DFT results

Q: What does r²SCAN give for triclinic Y2In2Se3S3 in P1?
A: The ε_∞ (isotropic average) is 7.434 and the static refractive index n(0) averaged over directions is 2.727.

Task: estimate the EV93 result for orthorhombic SnSi5C6 in Pmm2 (remark: doubtful).
Answer: ε_∞ (isotropic average) 7.318 and static refractive index n(0) averaged over directions 2.705

Task: estimate the r²SCAN result for triclinic CsHSe in P-1.
Answer: ε_∞ (isotropic average) 2.847 and static refractive index n(0) averaged over directions 1.687

Task: estimate the GGA-PBEsol result for orthorhombic Ga4AlP4As in Imm2 (-1.6% biaxial strain in the (010) plane) (remark: doubtful).
Answer: ε_∞ (isotropic average) 10.48 and static refractive index n(0) averaged over directions 3.237

Q: What does EV93 give for tetragonal La2TaVO8 in I-4m2?
A: The ε_∞ (isotropic average) is 3.867, the static refractive index n(0) averaged over directions is 1.967 and the linear birefringence (e-ray index minus o-ray index) is 0.180.

Q: What does GGA-PBEsol give for orthorhombic BaMgS2 in Pmmn?
A: The ε_∞ (isotropic average) is 5.201 and the static refractive index n(0) averaged over directions is 2.280.

Task: estimate the LDA result for orthorhombic BaPb3Se4 in Cmmm (remark: doubtful).
Answer: ε_∞ (isotropic average) 15.19 and static refractive index n(0) averaged over directions 3.897

Q: What does r²SCAN give for monoclinic Sr2SnSiO6 in P2_1?
A: The ε_∞ (isotropic average) is 3.063 and the static refractive index n(0) averaged over directions is 1.750.

Task: estimate the r2SCAN+D3(BJ)-ATM result for Li2AcBSe4 in I-42m.
Answer: ε_∞ (isotropic average) 5.994 and static refractive index n(0) averaged over directions 2.448

Task: estimate the GGA-PBEsol result for tetragonal RbCsAg4P2 in I-4m2 (remark: doubtful).
Answer: ε_∞ (isotropic average) 8.619 and static refractive index n(0) averaged over directions 2.936

Task: estimate the GGA-PBEsol result for Ga2Si2O7 in C2/m.
Answer: ε_∞ (isotropic average) 3.463 and static refractive index n(0) averaged over directions 1.861

Task: estimate the LDA+U result for monoclinic MgZnCd2Te4 in Pm (remark: doubtful).
Answer: ε_∞ (isotropic average) 7.850 and static refractive index n(0) averaged over directions 2.802

Task: estimate the r²SCAN result for SiGeO4 in P1.
Answer: ε_∞ (isotropic average) 2.640 and static refractive index n(0) averaged over directions 1.625

Task: estimate the GGA-PBEsol result for orthorhombic SiSO in I2_12_12_1.
Answer: ε_∞ (isotropic average) 3.670 and static refractive index n(0) averaged over directions 1.916

Task: estimate the SG4 result for monoclinic NaLi2TaSSe3 in Cm.
Answer: ε_∞ (isotropic average) 2.948 and static refractive index n(0) averaged over directions 1.717

Task: estimate the r²SCAN result for orthorhombic Cs4Ba3SrAs2Sb2 in Fmm2.
Answer: ε_∞ (isotropic average) 5.767 and static refractive index n(0) averaged over directions 2.401

Task: estimate the GGA-PBEsol result for monoclinic MgNa2SnSSe3 in Cm (remark: doubtful).
Answer: ε_∞ (isotropic average) 4.677 and static refractive index n(0) averaged over directions 2.163

Task: estimate the GGA-PBEsol result for rhombohedral ZnHfF6 in R-3.
Answer: ε_∞ (isotropic average) 2.206, static refractive index n(0) averaged over directions 1.485 and linear birefringence (e-ray index minus o-ray index) 0.001

Task: estimate the r²SCAN result for triclinic Zr2TaNb5O12 in P1.
Answer: ε_∞ (isotropic average) 6.347 and static refractive index n(0) averaged over directions 2.519

Task: estimate the HLE16 result for orthorhombic Na2GeBr2Cl2 in Cmmm (+3% uniaxial strain along [010], other dimensions held) (remark: doubtful).
Answer: ε_∞ (isotropic average) 2.900 and static refractive index n(0) averaged over directions 1.703

Q: What does r²SCAN give for triclinic RbLi2InBrCl5 in P1?
A: The ε_∞ (isotropic average) is 2.557 and the static refractive index n(0) averaged over directions is 1.599.

Q: What does r2SCAN+D4 give for orthorhombic KNa5H4F2 in Cmmm?
A: The ε_∞ (isotropic average) is 2.480 and the static refractive index n(0) averaged over directions is 1.575.

Q: What does PBEsol+U give for tetragonal NaZnCdGaO4 in I-4?
A: The ε_∞ (isotropic average) is 4.227 and the static refractive index n(0) averaged over directions is 2.056.

Task: estimate the GGA-PBEsol result for tetragonal Na2CdSnTe4 in I-4 (remark: doubtful).
Answer: ε_∞ (isotropic average) 6.715 and static refractive index n(0) averaged over directions 2.591

Q: What does EV93 give for Al3AsSb2 in P3m1 (remark: doubtful)?
A: The ε_∞ (isotropic average) is 10.29 and the static refractive index n(0) averaged over directions is 3.208.

Task: estimate the GGA-PBEsol result for rhombohedral CdAlAsS in R3m (remark: doubtful).
Answer: ε_∞ (isotropic average) 7.899 and static refractive index n(0) averaged over directions 2.811

Task: estimate the GGA-PBEsol result for orthorhombic Ca3GeS4 in Pmm2 (remark: doubtful).
Answer: ε_∞ (isotropic average) 8.081 and static refractive index n(0) averaged over directions 2.843

Q: What does SOGGA11 give for trigonal LaPbSbO6 in P312 (+2% biaxial strain in the (11-20) plane)?
A: The ε_∞ (isotropic average) is 3.971 and the static refractive index n(0) averaged over directions is 1.993.

Task: estimate the EV93 result for orthorhombic Ba2Ta2O7 in Cmcm (at 20 GPa).
Answer: ε_∞ (isotropic average) 4.774 and static refractive index n(0) averaged over directions 2.185

Task: estimate the GGA-PBEsol result for monoclinic Rb2LaBiTe2S2 in P2/m.
Answer: ε_∞ (isotropic average) 7.138 and static refractive index n(0) averaged over directions 2.672

Q: What does r²SCAN give for MgZnGe2O6 in C2/c?
A: The ε_∞ (isotropic average) is 3.434 and the static refractive index n(0) averaged over directions is 1.853.

Q: What does r2SCAN+D4 give for trigonal BaCa2I6 in P-31m?
A: The ε_∞ (isotropic average) is 3.354, the static refractive index n(0) averaged over directions is 1.831 and the linear birefringence (e-ray index minus o-ray index) is -0.017.